Calculated properties

When MnHf2S4 [C2/m] is calculated with r²SCAN, the elastic stiffness C11 is 132 GPa, the elastic stiffness C12 is 51.2 GPa, the elastic stiffness C13 is 38.2 GPa, the elastic stiffness C22 is 159 GPa, the elastic stiffness C23 is 34.2 GPa and the elastic stiffness C33 is 151 GPa.